Zn2Hg2S2TeSe in Pm by PBE+D3 (remark: doubtful: it includes the strain energy of another functional's geometry) -> E_mix (ref. ZnHgSSe and ZnHgSTe, both P3m1) 1.714 meV/atom